DFT results

Calculations on WMn4B5 (I4_1/a) with r2SCAN yield a heat of formation of -0.40 eV atom⁻¹.